formula; symmetry; case; method; remark; result
diamond cubic Si; #227; C in an interstitial position next to a substitutional Ge impurity (C(i)–Ge(Si)), spin-1/2 center with charge -1, near-Cs symmetry; r2SCAN on HSE06 geometries; -; "net spin on all the C atoms 0.02 electrons; net spin on all the Ge atoms 0.00 electrons; net spin on all the Si atoms 0.98 electrons"
free pair of neutral technetium and palladium atoms; -; lowest-energy electronic solution found, vs. two non-interacting atoms; scalar-relativistic LDA; not checked against measurements; interaction energy (2.2 Å apart) -3.700 eV
aqueous cleavage of the Sn-O bond of Sn(OH)3-OZn(OH)(H2O)2 (a cluster model of an oxide of In, Ga, Zn or Sn, such as IGZO or ITO) by H2O2 (keeping its O-O bond); -; 3 extra explicit H2O, [etchant] = 1 M, incoming ligand coordinates to the metal first; LC-ωPBE-D3(BJ)/SMD//B3LYP-D4; "this method missed its lab check; includes the metal's uptake of water; the metal may hold too few waters; forms with a further bridge, which can be much lower, were left out"; Gibbs energy of the product complex relative to the separated reactants (25 °C) -52.9 kJ/mol
gallium- and yttrium-codoped wurtzite AlN, with 12.5% and 12.5% of cation sites occupied, respectively; -; no applied stress, one SQS realization with cell contents Al36Ga6Y6N48; PBEsol; not checked against measurements; "lattice constant a 3.207 Å; lattice constant c 5.092 Å"
gaseous ZnMe(vinyl); -; name: methyl(vinyl)zinc; binary-encounter-Bethe (BEB) theory on Hartree-Fock orbitals with an ωB97M-V threshold; not checked against measurements; "total electron-impact ionization cross section at 10 eV 0.0730 Å²; total electron-impact ionization cross section at 12 eV 0.682 Å²; total electron-impact ionization cross section at 15 eV 1.86 Å²; total electron-impact ionization cross section at 20 eV 4.16 Å²; total electron-impact ionization cross section at 30 eV 7.42 Å²; total electron-impact ionization cross section at 50 eV 10.1 Å²"
Si0.5Ge0.5(100)-(2×1), with one H on each dimer atom; -; etch step (*Ge)(*GeH)(*Si)Si(OH) + H2O(g) + H2O(g) → (*GeH)(*Si)Si(OH)2 + *GeH + H2O(g) (H2O breaking the Si-Ge back bond, with a second H2O as the proton's relay), at the Si that starts bonded to O at 1.66, Si at 2.36, Ge at 2.40 and Ge at 2.47 Å, whose 2.40 Å bond breaks, 1.22 nm² cell; r2SCAN+rVV10; "this method missed its lab check on barriers; one random arrangement of the alloy"; "activation barrier (from the adsorbed state) 1.51 eV; transition-state energy (relative to the separated reactants) 0.51 eV; reverse barrier (from the adsorbed products) 1.16 eV"
beta-Ga2O3 (C2/m) containing 1.6×10²¹ zirconium atoms per cubic centimeter in place of 4.17% of its gallium atoms; -; periodically repeated neutral dopants, site with 6 O neighbors and point symmetry m, r2SCAN lattice constants of the pristine host, no SOC; r2SCAN; not checked against measurements; "shift of the valence band edge on doping (aligned at the host's cores) -0.068 eV; spectral weight kept by the valence band edge 94 %; share of the valence band edge on Zr 0.0 %; shift of the conduction band edge on doping (aligned at the host's cores) 0.063 eV; spectral weight kept by the conduction band edge 95 %; share of the conduction band edge on Zr 0.9 %"
amorphous InZnO_x (In/Zn = 1/3); -; Zn atom (bonded to 4 O at 1.94 to 2.02 Å) (the 3rd highest in coupling of 3 such), sample 4, generated by quenching, no defect introduced; r2SCAN; "such values missed their lab check; a learned potential made the glass"; "quadrupole coupling C_Q of ⁶⁷Zn 14.2 MHz; field-gradient asymmetry η 0.86"
SnClBr2 → SnClBr + Br (gas phase); -; -; ωB97M-V//ωB97X-D3(BJ); not checked against measurements; bond dissociation energy at 0 K 1.32 eV
monoclinic HfO2; -; O monovacancy next to a substitutional Mg impurity at the Hf site (V(O)–Mg(Hf)), charge -1, spin 1/2, on the O site with 3 Hf at a mean 2.08 Å, about C1 symmetry, nucleus: Mg with 6 O at 2.03 to 2.33 Å, part of the defect, 4.15 Å from the atom with the most spin; HSE06; the isotropic part lacks core polarization; "principal ²⁵Mg hyperfine value (smallest in size) -3.14 MHz; principal ²⁵Mg hyperfine value (middle in size) -3.15 MHz; principal ²⁵Mg hyperfine value (largest in size) -4.52 MHz"
the gas-phase dissociation Mo(cod)(CO)4 → Mo(CO)4 + cod; -; cod: 1,5-cyclooctadiene; r2SCAN-D4//ωB97X-D3(BJ); not checked against measurements; bond dissociation energy at 0 K 2.27 eV
clean W(110) surface; -; "I atom (bonded to Hf, and to 3 W of the surface; one of 2 alike) of intact adsorbed HfI4, adsorption density 0.88 nm⁻²"; RPBE ΔSCF on r2SCAN+rVV10 geometries; "not checked against measurements; partly dissociated, with a bond stretched by over 18%"; core-level I 3d5/2 binding-energy shift (relative to I bonded to Hf in gaseous HfI4, after adding the adsorbate-free surface's work function) -1.03 eV
Ca-doped monoclinic HfO2 (P21/c) with Ca on 6.25% of cation sites and charge-compensating vacancies on 3.12% of O sites; -; no applied stress, one SQS realization with cell contents Hf30Ca2O62; HSE06 on r2SCAN+rVV10 geometries; not checked against measurements; "highest filled level relative to the polar Pca21 phase's (aligned at the anions) 0.04 eV; lowest empty level relative to the polar Pca21 phase's (aligned at the anions) -0.01 eV"
product complex of the gas-phase reaction Ru(C2H5)Cp(CO)2 + SiH(NH2)3 → RuH(C2H5)(CO)2 + Si(NH2)3(cyclo[CHCHCHCHCH]); -; "singlet; second reactant: a molecular model of a hydride on nitride; surface modeled: silicon nitride"; ωB97M-V//ωB97X-D3(BJ); not checked against measurements; enthalpy at 298 K relative to the separated reactants 100.2 kJ/mol
amorphous In-Ga-Zn oxide (In:Ga:Zn = 1:3:6); -; Zn atom (bonded to 4 O at 1.90 to 2.10 Å), defect-free, quenched sample 2; HSE06 on r2SCAN geometries; "such values missed their lab check; a learned potential made the glass"; quadrupole coupling C_Q of ⁶⁷Zn 25.6 MHz
gas-phase reaction Al(C2H5)2(CH3) → Al(C2H5)2 + CH3; -; -; rev-vdW-DF2//PBE0-D3(BJ); not checked against measurements; reaction enthalpy at 298 K 326.5 kJ/mol
intermediate in the aqueous oxidation of the Si-Si bond of Si(OH)3-SiH3 (a cluster model of silicon) by H2O2; -; "6 further explicit waters, etchant at 1 mol/L, multistep oxidation; at this point: adduct"; B3LYP-D4/C-PCM; -; Si-Si distance (bond to the leaving group) 2.386 Å
gaseous CH2FCH=CH2⁺; -; doublet, cation of: 3-fluoropropene; ωB97X-D3(BJ); -; "shortest C-H bond length 1.086 Å; longest C-H bond length 1.109 Å; shortest C-C bond length 1.410 Å; longest C-C bond length 1.455 Å; C-F bond length 1.354 Å"
Ru(C6H6)(chd) adsorbed on Ru(0001) precovered with 7.5 O per nm²; -; 1.59 nm² cell, chd: 1,3-cyclohexadiene; r2SCAN+rVV10//rev-vdW-DF2; the same calculation in rev-vdW-DF2 missed its lab check on clean surfaces; "adsorption energy (negative if bound) -1.76 eV; change in adsorption energy from the clean surface (positive if weaker) 0.38 eV"
a-HfAl2O5; -; reaction Al-O + NH3 → Al-NH2 + H-O of one molecule with one Al-O bond, at the transition state for one representative 1.85 Å Al–O bond, attacked Al coordinated by 5 O, leaving O by 3 Al at 100° and 131° to that bond; r2SCAN+rVV10; "a learned potential made the glass; other bonds change too"; "distance from the attacked Al to the leaving O 2.26 Å; distance from the attacked Al to the molecule's N 2.27 Å; distance from the molecule's N to the transferred H 1.84 Å; distance from the leaving O to the transferred H 0.97 Å"
wurtzite Al0.75Sc0.25N with Ti on 12.5% of the cation sites and compensating vacancies on 4.17% of the cation sites; -; stress-free, one quasi-random Al28Sc12Ti6N48 cell, single domain; r2SCAN+rVV10; "not checked against measurements; functionals disagree widely"; piezoelectric constant e33 3.77 C/m²
anatase (TiO2); -; substitutional Cu impurity at the Ti site (Cu(Ti)), charge -1, spin 1, about D2d symmetry, nucleus: Cu with 6 O at 1.96 to 1.99 Å, part of the defect and with the most spin; PBEsol on HSE06 geometries; "transition-metal guests' couplings missed their lab check; the orbital term is left out, and may be large"; axial ⁶³Cu hyperfine coupling b (A∥ = a + 2b) -0.90 MHz
O/m-WO3(001) (bare surface); -; 0.92/nm² coverage; RPBE-D3//r2SCAN+rVV10; not checked against measurements; "adsorption energy (negative if bound) -1.66 eV; adsorption energy (against half a free O2 molecule) 1.23 eV"
3C-SiC; -; substitutional Pd impurity at the Si site (Pd(Si)), in the q = +2 charge state; PBEsol; from a small supercell, whose images affect the defect strongly; on-site force constant of Pd (in any direction) 16.1 eV/Å²